bare anatase TiO2(101), ordered monolayer of the thiol C11H25NS (R-SH → RS* + H*, R = 11-aminoundecyl, H* on a surface anion), 2.58 molecules per nm², 1 per cell; rev-vdW-DF2 (remark: this kind of calculation missed its lab check; such changes were mostly too negative; protons moved, so the layer isn't quite the equation's product); work function change upon coating (vacuum level shift, no band bending): -1.07 eV